According to SevenNet-0+D3(BJ) (machine-learned potential), C2 Cs1 N5 (C2/c) (remark: without LO-TO splitting) has a highest Γ-point phonon frequency of 2317 cm^-1.